First-principles data

zinc-blende GaP, O_P–V_Ga center, charge -1, spin 1/2, about C1 symmetry, nucleus: P with 4 Ga at 2.36 to 2.41 Å, 3.97 Å from the atom with the most spin
functional: HSE06
remark: the isotropic part lacks core polarization
isotropic hfcc a(³¹P): 36.5 MHz
axial hyperfine parameter b of phosphorus-31 (with A∥ = a + 2b): 15.9 MHz

zinc-blende InP (No. 216), C_P–P_In center, charge 0, spin 1/2, about Cs symmetry, nucleus: P with 3 In at 2.56 to 2.58 Å and 1 P at 2.60 Å, with the most spin
functional: DD-PBE0 on HSE06 geometries
remark: the isotropic part lacks core polarization
isotropic hfcc a(³¹P): 690 MHz
axial hyperfine parameter b of phosphorus-31 (with A∥ = a + 2b): 59.4 MHz